Calculated properties

Calculations on a CuInP2S6-type monolayer of AgBiP2Se6 (up-polarized, optimized from a polar initial structure) with DFT (PBEsol) (remark: the same calculation in r2SCAN+rVV10 missed its lab check) yield a vertical position of the mobile cation relative to the layer centre (positive up) of 0.555 Å. With r2SCAN meta-GGA, we obtain for a CuInP2S6-type monolayer of CuSbP2S6 (up-polarized, optimized from a polar initial structure) (remark: the same calculation in r2SCAN+rVV10 missed its lab check) a vertical position of the mobile cation relative to the layer centre (positive up) of 1.393 Å. Calculations on a CuInP2S6-type monolayer of AgLaP2S6 (P down, relaxed from a polar starting geometry) with r2SCAN meta-GGA (remark: the same calculation in r2SCAN+rVV10 missed its lab check) yield a vertical position of the mobile cation relative to the layer centre (positive up) of 0.965 Å.